| formula | system | functional | remark | result |
|---|---|---|---|---|
| amorphous Si3N4 film surface with NH2 and NH site densities of 4.3 and 4.3 nm⁻², respectively | reaction Ru(tmm)(CO)3 → Ru(tmm)(CO)2* + CO (Ru(tmm)(CO)3 = tricarbonyl(trimethylenemethane)ruthenium) at a full inhibitor layer of hexafluoroacetylacetone (enol) (bound by Hhfac + NH2* → C5HO2F6* + NH3; 1.7 per nm²), less one molecule per cell,, surface cell area 1.16 nm² | rev-vdW-DF2//r²SCAN+rVV10 | not checked against measurements; an unconfirmed saddle; its edge-sharing tetrahedra may be unusually reactive; one patch of a glass that a learned potential made; the slab has a lower form | apparent barrier (transition state vs. separated reactants) 1.22 eV; ΔE‡ (from the adsorbed state) 1.88 eV; transition-state destabilization by the inhibitor (positive if raised), inhibited minus uninhibited surface at their respective best sites 0.24 eV |
| clean W(110) surface | reaction [C4H11O3Si]* + Mo(CO)6 → [C4H11O3Si]Mo(CO)5* + CO at a full inhibitor layer of butyltrihydroxysilane (bound by Si(nBu)(OH)3 → SiC4H11O3* + ½ H2; 5.4 per nm²), surface cell area 1.48 nm² | r²SCAN+rVV10 | not checked against measurements; from a constrained structure, not a true saddle | apparent barrier (transition state vs. separated reactants) 4.03 eV; ΔE‡ (from the adsorbed state) 4.45 eV |
| clean NiSi(010) (Pnma setting, b the shortest axis) | reaction [C4H9S]* + HfCl4 → Cl* + [C4H9S]HfCl3* at a full inhibitor layer of butanethiol (bound by BuSH → C4H9S* + H*; 4.4 per nm²), surface cell area 1.13 nm² | optB88-vdW//r²SCAN+rVV10 | not checked against measurements; the slab has a lower form | apparent barrier (transition state vs. separated reactants) -0.17 eV; ΔE‡ (from the adsorbed state) 0.63 eV |
| OH-terminated amorphous HfO2 (6.7 OH nm⁻²) | reaction O-H* + Hf(NMe2)4 → O-Hf(NMe2)3* + HNMe2 (Hf(NMe2)4 = tetrakis(dimethylamido)hafnium) at a full inhibitor layer of hexamethyldisilazane (bound by SiMe3(NHSiMe3) + H* → SiC3H9* + SiC3H11N; 2.5 per nm²), less one molecule per cell,, surface cell area 1.19 nm² | ωB97M-V//r²SCAN+rVV10 | not checked against measurements; from a constrained structure, not a true saddle; one patch of a glass that a learned potential made; the top may be a constrained point on the way into the layer | apparent barrier (transition state vs. separated reactants) -1.03 eV; transition-state destabilization by the inhibitor (positive if raised), inhibited minus uninhibited surface at their respective best sites 1.09 eV |
| hydrogenated amorphous silicon carbonitride (a-SiCN:H, 39 at.% H, Si36N22C28H54 cell) | reaction Si-C + NH3 → Si-NH2 + H-C of one molecule with one Si-C bond, representative scissile bond of 1.9 Å, attacked Si center bearing 1 N and 3 C, departing C bearing 1 H and 3 Si, angled 104°, 110° and 121° from that bond | PBE0-D3(BJ) on r²SCAN+rVV10 geometries | barely checked against measurements; the glass is a bond-switching model; probably about 0.2 eV too low, to judge by coupled cluster on molecules | transition-state energy relative to the gas-phase molecule and pristine glass 2.71 eV; barrier height from the molecule's lowest-energy configuration adjacent to the bond 2.64 eV |
| native oxide of molybdenum, modeled as amorphous MoO3 with 4.1 OH per nm² | reaction [C2H5O]* + MoCl5 → Cl* + [C2H5O]MoCl4 at a full inhibitor layer of ethanol (bound by EtOH + OH* → C2H5O* + H2O; 3.4 per nm²), less one molecule per cell,, surface cell area 1.46 nm² | optB88-vdW//r²SCAN+rVV10 | not checked against measurements; one patch of a glass that a learned potential made | apparent barrier (transition state vs. separated reactants) -0.77 eV; ΔE‡ (from the adsorbed state) 0.80 eV; overall energy change of reaction from isolated reactants to isolated products -0.16 eV |
| OH-terminated amorphous SiO2 (4.1 OH nm⁻²) | reaction [C2H2N3]* + MoCl5 → Cl* + [C2H2N3]MoCl4 at a full inhibitor layer of 1,2,4-triazole (bound by triazole + OH* → C2H2N3* + H2O; 3.4 per nm²), surface cell area 1.45 nm² | r²SCAN+rVV10 | not checked against measurements; one patch of a glass that a learned potential made; the slab has a lower form | apparent barrier (transition state vs. separated reactants) -0.18 eV; ΔE‡ (from the adsorbed state) 1.33 eV; final-state energy with products adsorbed, relative to reactants at infinite separation -0.52 eV; overall energy change of reaction from isolated reactants to isolated products 0.29 eV |
| OH-terminated amorphous Al2O3 (7.2 OH nm⁻²) | reaction O-H* + Hf(NO3)4 → O-Hf(NO3)3* + HNO3, surface cell area 1.11 nm² | ωB97M-V//r²SCAN+rVV10 | r2SCAN+rVV10 missed its lab check on barriers; one patch of a glass that a learned potential made; other bonds change too; the slab has a lower form | apparent barrier (transition state vs. separated reactants) -1.28 eV |
| wurtzite-type CoO(0001) surface with a bridging OH coverage of 5.7 nm⁻² (model of the native oxide of Co) | reaction [C6H5N]H* + MoCl5 → [C6H5N]MoCl4* + HCl at a full inhibitor layer of aniline (bound by aniline + OH* → C6H6N* + H2O; 3.6 per nm²), surface cell area 1.40 nm² | optB88-vdW//r²SCAN+rVV10 | not checked against measurements; from a constrained structure, not a true saddle; its electronic state is in doubt; this method nearly closes the oxide's gap | apparent barrier (transition state vs. separated reactants) -1.12 eV |
| clean Ru(0001) surface | reaction Ru(EtCp)2 → C14H17Ru* + H* (by C-H scission; Ru(EtCp)2 = bis(ethylcyclopentadienyl)ruthenium) at a full inhibitor layer of benzotriazole (bound by benzotriazole → C6H5N3*; 1.9 per nm²), less one molecule per cell,, surface cell area 1.57 nm² | r²SCAN+rVV10 | not checked against measurements | apparent barrier (transition state vs. separated reactants) -1.31 eV; ΔE‡ (from the adsorbed state) 0.10 eV; transition-state destabilization by the inhibitor (positive if raised), inhibited minus uninhibited surface at their respective best sites 0.98 eV; final-state energy with products adsorbed, relative to reactants at infinite separation -2.09 eV |
| bare TiN(100) | reaction MoCl5 → MoCl4* + Cl* at a full inhibitor layer of methanethiol (bound by MeSH → CH3S* + ½ H2; 6.2 per nm²), less one molecule per cell,, 1.78 nm² cell | rev-vdW-DF2//r²SCAN+rVV10 | not checked against measurements; the top may be a constrained point on the way into the layer | apparent barrier (transition state vs. separated reactants) -0.98 eV; transition-state destabilization by the inhibitor (positive if raised), inhibited minus uninhibited surface at their respective best sites 3.85 eV |
| clean Cu(111) surface | reaction [C4H9O3P]H* + HfCp(NMe2)3 → [C4H9O3P]Hf(C5H5)(NMe2)2* + HNMe2 (HfCp(NMe2)3 = (cyclopentadienyl)tris(dimethylamido)hafnium) at a full inhibitor layer of butylphosphonic acid (bound by BuPO3H2 → PC4H10O3* + ½ H2; 5.4 per nm²), less one molecule per cell,, surface cell area 1.48 nm² | rev-vdW-DF2//r²SCAN+rVV10 | not checked against measurements; from a constrained structure, not a true saddle; the reference layer relaxed to a lower form | apparent barrier (transition state vs. separated reactants) 1.65 eV; ΔE‡ (from the adsorbed state) 2.13 eV |
| silicon-rich a-SiN:H ([H] = 13 at.%, cell composition Si52N56H16) | reaction Si-H + HF → Si-F + H2 of one molecule with one Si-H bond, lowest of all such bonds tested | r²SCAN+rVV10 | barely checked against measurements; the glass is a bond-switching model; probably about 0.2 eV too low, to judge by coupled cluster on molecules | transition-state energy relative to the gas-phase molecule and pristine glass 0.48 eV |
| clean Mo(110) surface | reaction Ru(EtCp)2 → C14H17Ru* + H* (by C-H scission; Ru(EtCp)2 = bis(ethylcyclopentadienyl)ruthenium) at a full inhibitor layer of bis(dimethylamino)dimethylsilane (bound by SiMe2(NMe2)2 → SiC6H17N2* + ½ H2; 2.0 per nm²), less one molecule per cell,, surface cell area 1.54 nm² | optB88-vdW//r²SCAN+rVV10 | not checked against measurements; an unconfirmed saddle; the inhibitors move aside, over an unknown barrier | apparent barrier (transition state vs. separated reactants) -2.13 eV; transition-state destabilization by the inhibitor (positive if raised), inhibited minus uninhibited surface at their respective best sites 0.36 eV |
| hydroxylated monoclinic ZrO2(-111) with 4.5 bridging OH nm⁻² | reaction O-H* + HfCl4 → O-HfCl3* + HCl at a full inhibitor layer of butylphosphonic acid (bound by BuPO3H2 + OH* → PC4H10O3* + H2O; 4.5 per nm²), surface cell area 1.33 nm² | rev-vdW-DF2//r²SCAN+rVV10 | not checked against measurements; from a constrained structure, not a true saddle; the reference layer relaxed to a lower form | apparent barrier (transition state vs. separated reactants) 3.72 eV; ΔE‡ (from the adsorbed state) 4.68 eV; transition-state destabilization by the inhibitor (positive if raised), inhibited minus uninhibited surface at their respective best sites 5.68 eV |
| amorphous SiC:H with a hydrogen content of 42 at.% (simulation cell Si40C44H60) | reaction Si-CH3 + NH3 → Si-NH2 + CH4 of one molecule with one Si-CH3 bond, at one 1.87 Å bond picked for a low transition state, with the attacked Si bonded to 1 H and 3 C, and the leaving C to 3 H and 1 Si at angles of 107°, 112° and 114° to the bond | r²SCAN+rVV10 | barely checked against measurements; the glass is a bond-switching model; probably about 0.2 eV too low, to judge by coupled cluster on molecules | transition-state energy relative to the gas-phase molecule and pristine glass 1.78 eV; barrier height from the molecule's lowest-energy configuration adjacent to the bond 1.87 eV |
| Cu2O(100) surface bearing 5.6 bridging OH groups per nm², representing the native oxide of copper | reaction Ru(tmm)(CO)3 → Ru(tmm)(CO)2* + CO (Ru(tmm)(CO)3 = tricarbonyl(trimethylenemethane)ruthenium) at a full inhibitor layer of acetylacetone (enol) (bound by Hacac + OH* → C5H7O2* + H2O; 2.8 per nm²), less one molecule per cell,, surface cell area 1.43 nm² | HSE06-D3(BJ)//r²SCAN+rVV10 | not checked against measurements; from a constrained structure, not a true saddle | apparent barrier (transition state vs. separated reactants) 1.47 eV; ΔE‡ (from the adsorbed state) 2.18 eV; transition-state destabilization by the inhibitor (positive if raised), inhibited minus uninhibited surface at their respective best sites 0.45 eV |
| clean silicon (001) 2×1 surface with one antimony atom just beneath the site | reaction AsH3(g) → AsH2* + H* (dissociative adsorption) at the two atoms of one dimer (bare Si and bare Si), 2.36 nm² supercell | r²SCAN+rVV10 | this method missed its lab check on barriers | apparent activation energy (TS relative to the separated reactants) -0.32 eV; reverse barrier 1.96 eV |
| amorphous phosphosilicate with a 1:8 phosphorus-to-silicon atom ratio (represented by Si32P4O74) | reaction P-O + HCl → P-Cl + H-O of one molecule with one P-O bond, at one 1.58 Å bond selected for low product energy, attacked P coordinated by 4 O, leaving O by 1 P and 1 Si, P–O–Si angle 143° | PBE0-D3(BJ) on r²SCAN+rVV10 geometries | barely checked against measurements; the glass is a bond-switching model; probably about 0.2 eV too low, to judge by coupled cluster on molecules | transition-state energy relative to the gas-phase molecule and pristine glass 2.75 eV; barrier height from the molecule's lowest-energy configuration adjacent to the bond 2.83 eV |
| hydrogenated amorphous silicon nitride (SiN:H) with 20% H (modelled as Si44N62H26) | reaction Si-H + H2 → Si-H + H2 of one molecule with one Si-H bond, at one 1.47 Å bond picked as typical, with the attacked Si bonded to 1 H and 3 N, and the leaving H to 1 Si | rev-vdW-DF2 on r²SCAN+rVV10 geometries | barely checked against measurements; the glass is a bond-switching model; other bonds change too; probably about 0.2 eV too low, to judge by coupled cluster on molecules | transition-state energy relative to the gas-phase molecule and pristine glass 2.61 eV; barrier height from the molecule's lowest-energy configuration adjacent to the bond 2.63 eV |
| amorphous GeO2 | reaction Ge-O + HF → Ge-F + H-O of one molecule with one Ge-O bond, at one 1.77 Å bond picked for a low product, with the attacked Ge bonded to 4 O, and the leaving O to 2 Ge at an angle of 114° to the bond | rev-vdW-DF2 on r²SCAN+rVV10 geometries | barely checked against measurements; a learned potential made the glass; probably about 0.2 eV too low, to judge by coupled cluster on molecules | transition-state energy relative to the gas-phase molecule and pristine glass 0.18 eV; barrier height from the molecule's lowest-energy configuration adjacent to the bond 0.51 eV |
| non-crystalline SiOₓ of composition x = 1.5 (Si44O66 cell) | reaction Si-O + H2O → Si-OH + H-O of one molecule with one Si-O bond, attack on Si bonded to 4 O, cleaving one typical 1.63 Å bond to O that bridges 2 Si at 156° | rev-vdW-DF2 on r²SCAN+rVV10 geometries | barely checked against measurements; the glass is a bond-switching model; probably about 0.2 eV too low, to judge by coupled cluster on molecules | transition-state energy relative to the gas-phase molecule and pristine glass 1.28 eV; barrier height from the molecule's lowest-energy configuration adjacent to the bond 1.64 eV |
| OH-terminated amorphous Ta2O5 (4.7 OH nm⁻²) | reaction O-H* + HfCl4 → O-HfCl3* + HCl at a full inhibitor layer of acetylacetone (enol) (bound by Hacac + OH* → C5H7O2* + H2O; 3.1 per nm²), less one molecule per cell,, surface cell area 1.27 nm² | HSE06-D3(BJ)//r²SCAN+rVV10 | not checked against measurements; from a constrained structure, not a true saddle; one patch of a glass that a learned potential made; the slab has a lower form | apparent barrier (transition state vs. separated reactants) -1.87 eV; ΔE‡ (from the adsorbed state) 0.85 eV; transition-state destabilization by the inhibitor (positive if raised), inhibited minus uninhibited surface at their respective best sites -0.31 eV |